Computed values

- strontium hafnium platinum oxide Sr2HfPtO6 (No. 12): r²SCAN static dielectric constant 18
- scandium zinc titanium oxide Sc2ZnTiO6 (No. 148): GGA-PBEsol static dielectric constant 34
- AgK3C4N4 (No. 161): GGA-PBEsol static dielectric constant 6
- BaCaSe2O6 (R-3): GGA-PBEsol static dielectric constant 12